Computed values

## Ga2V3O8 (C2/c)
Boltzmann equation in the hybrid HSE06 results
remark: without scattering by spins
maximum-to-minimum directional phonon thermal conductivity ratio at room temperature from HSE06: 1.6
HSE06 lattice thermal conductivity along the least conductive direction at room temperature: 14.57 W/m-K
orientationally averaged κph at room temperature from the BTE with HSE06 force constants: 19.80 W/m-K

## Ho4S3 (R-3m)
r2SCAN meta-GGA results
D_calc: 7.96 g/cm³
DOS at the Fermi level: 0.34 per eV per atom

## Ca5Ga3 (I4/mcm)
r2SCAN meta-GGA results
cell volume per atom: 29.1 Å3/atom

## Ca6TiO8 (Fm-3m)
r2SCANh results
calculated band gap Eg: 4.92 eV

## Ag2ZnSiSe2S2 (C2)
r2SCAN meta-GGA results
κL along the highest-κ direction at room temperature (r2SCAN, BTE): 0.76 W/m-K

## USe2Br2 (P-1)
r2SCAN+rVV10 results
D_calc: 5.93 g/cm³
energy relative to the most stable decomposition products: -23 meV per atom
energy of cohesion: 4.19 eV/atom

## monoclinic SrNb2O6
r2SCAN, Reuss's bound at 300 K results
r2SCAN Reuss-averaged bulk modulus at room temperature: 117.3 GPa

## KRuF6(11-20) surface (R-3m)
r2SCAN meta-GGA results
ionization potential: 8.69 eV